Calculated properties

## amorphous In-Ga-Zn oxide (In:Ga:Zn = 1:4:1), Ga atom (bonded to 4 O at 1.82 to 1.88 Å) (the highest in coupling of 3 such), defect-free, quenched sample 4
LAK on r2SCAN geometries results
remark: such values missed their lab check; a learned potential made the glass
gallium-71 quadrupolar coupling C_Q: 17.6 MHz

## polar orthorhombic ZrO2 (No. 29) with 3.12% of the anions replaced by N and 1.56% of the O sites vacant to balance charge, (111) film, in-plane strain +2% (biaxial), Zr32O61N2 cell, uniform P → −P path via the tetragonal structure
HSE06 on r2SCAN+rVV10 geometries results
remark: not checked against measurements; probably an upper bound; the tetragonal structure is distorted
energy barrier for polarization reversal: 21.9 meV per formula unit

## Ge(100)-(2×1):Cl with one Cl on each dimer atom, etch step Br(g) → Br (on the site's own Ge), with none of the surface's bonds parted (the first reaction of Br• near the Ge-Ge dimer bond of (*Ge)2(*GeCl)GeCl), A = 1.28 nm² per surface cell
HSE06-D3(BJ)//r2SCAN+rVV10 results
remark: this method missed its lab check on barriers; a barrierless path may exist; another bond may react more easily; its electronic state is in doubt; semilocal DFT tends to lower or remove radicals' barriers; the etchant has already bound at the start; the saddle may be that of another motion; without the halogen atom's spin-orbit coupling
ETS − E_separated reactants: -0.58 eV

## aqueous cleavage of the Si-O bond of Si(CH3)(OH)2-OH (a cluster model of a low-k organosilicate) by OH⁻, 3 additional explicit water molecules, 1 M etchant, associative mechanism
B3LYP-D4/C-PCM results
remark: this method missed its lab check
Gibbs free energy increase at 25 °C between the two points that define the ωB97M-V barrier: 59.1 kJ mol⁻¹

## Cu (Fm-3m), randomly placed F atoms on Cu sites, 2.9 per 100 lattice sites
GGA-PBEsol results
remark: many defects may have changed form on relaxing
electronic density of states at the Fermi energy, N(EF): 0.30 states/(eV atom)

## elementary step MoO2F2* → MoOF2* + O* on Si-covered Mo(110) with 10.7 preadsorbed Si atoms per nm², lateral cell area: 1.12 nm²
harmonic transition-state theory on optB88-vdW//rev-vdW-DF2 results
remark: the same calculation in rev-vdW-DF2 missed its lab check on clean surfaces' barriers; the barrier may be too high, as the path starts above the reactants' lowest state; may be too fast, as any rise to the separated fragments isn't counted
log10 of the reaction probability per gas-surface collision at 300 °C: 0.0

## Ti-N bond breaking by aqueous HBr etchant on surface-oxidized Ti nitride (surface cluster model Ti(OH)3-NHTi(OH)3), 3 additional explicit water molecules, 1 M preassociated etchant, incoming ligand binds to the metal first
LC-ωPBE-D3(BJ)/SMD//B3LYP-D4 results
remark: this method missed its lab check; the change with temperature is unreliable; rough, as its top isn't a saddle; the metal has fewer neighbors than in many solids, so may react far more easily than its film; the metal may hold too few waters; ωB97M-V's barriers on metals are below measured ones; forms with a further bridge, which can be much lower, were left out
log10 of the per-bond transition state theory rate in s⁻¹ at 80 °C with 1 M preformed etchant complex: 8.4

## clean rutile SnO2(110), ordered monolayer of the amine C18H39N (R-NH2 → RNH2*, R = octadecyl)
rev-vdW-DF2 results
remark: this kind of calculation missed its lab check; sensitive to the slab's thickness; at one density or more, not every molecule is bonded to the surface
energetically most favorable coverage on a per-molecule basis (out of 2.33, 3.11 and 4.66): 2.33 molecules/nm²

## HfO2 (polar orthorhombic Pca2₁) doped with Ho on 12.5% of the cation sublattice and charge-balanced by vacancies on 3.12% of O sites, zero stress, one Hf28Ho4O62 SQS supercell, coherent switching, oxygen moving across the cation planes, Pbcm pathway
GGA-PBEsol results
remark: the same calculation in r2SCAN+rVV10 missed its lab check; real films switch at far lower fields
intrinsic coercive field for forward switching, from the steepest slope of the energy path: 23.9 MV/cm
intrinsic Ec from the steepest slope of the path (backward): 29.3 MV/cm

## MgZnO2 (Pmc21) with Al on 6.25% of the Zn sites (1.3×10²¹ cm⁻³), ordered alloy, periodic array of neutral dopants, at the undoped r2SCAN lattice, no spin-orbit coupling
LAK on r2SCAN geometries results
remark: not checked against measurements
ratio of doped to pristine band group velocity at the Fermi level, with supercell folding corrected for: 1
retained spectral weight (unfolded band, Fermi surface): 99 %
Al-derived fraction of the band at the Fermi level EF: 0.8 %
projected weight of the undoped band on the atom to be replaced, at the Fermi surface: 2.0 %

## molecular solid Pb(C4H10NS)2 (C4H10NS SMILES: CN(C)CC[S-]), molecular crystal, space group P212121, 4 formula units per primitive cell, an ordered model of a disordered crystal
r2SCAN-D4//rev-vdW-DF2 results
remark: the same calculation in rev-vdW-DF2 missed its lab check on differences between like compounds; melting and decomposition are ignored; this method overstates metal-organics' vapor pressures, on average over tenfold
decadic logarithm of the saturation pressure p_sat in Pa at 25 °C: -3.8
decadic logarithm of the saturation pressure p_sat in Pa at 125 °C: 1.2
decadic logarithm of the saturation pressure p_sat in Pa at 175 °C: 2.9
decadic logarithm of the saturation pressure p_sat in Pa at 225 °C: 4.2
temperature at which the vapour pressure of the solid reaches 1 Torr: 423 K

## bilayer of HfSSe (S-Hf-Se from the bottom) midway between AbC AcB and AbC BaC stacking, stacking written from the bottom layer up, anion sites capitalized
rev-vdW-DF2 results
remark: not checked against measurements; sensitive to the choice of valence shells
energy referenced to the AbC AcB stacking order: 10.10 meV per unit cell
van der Waals gap (distance between facing atomic planes): 3.157 Å

## gas-phase ligand-exchange reaction InF3 + SiH2Cl2 → InHF2 + SiHCl2F
PW6B95-D3(BJ)//ωB97X-D3(BJ) results
remark: not checked against measurements
298 K activation enthalpy for the singlet channel measured from the separated-reactant asymptote: -14.7 kJ mol⁻¹

## ligand dissociation Zn(C2H5)(acac)* → acac* + Zn(C2H5)* on the (0001) facet of Co, acac: acetylacetonate
rev-vdW-DF2 results
remark: this method missed its lab check; a bond is so stretched that an adsorbate may be little more than its pieces; the path may not begin at the reactant's pose; no saddle, as the path falls straight to the products; the top lies below the separated reactants or products
peak energy of the proposed reaction pathway with respect to the adsorbed reactant: -0.05 eV

## amorphous In-Ga-Zn oxide (In:Ga:Zn = 2:1:3), O atom (bonded to 1 In and 3 Zn at 2.02 to 2.26 Å), defect-free, quenched sample 5
LAK on r2SCAN geometries results
remark: such values missed their lab check; a learned potential made the glass
nuclear quadrupole coupling constant C_Q of ¹⁷O: 2.49 MHz

## the reaction SiH2I2* → SiHI2* + H* on Si-terminated CoSi2(111) precovered with 6.3 CH2CHCH2 per nm², 1.12 nm² cell
RPBE//rev-vdW-DF2 results
remark: the surface itself rearranges; the layer rearranges into a higher form than its reference, and a lower one may exist; the search may have missed a lower arrangement of the layer; the barrier may be too low, as DFT didn't follow the whole path
ETS relative to the gas-phase reactant: 2.95 eV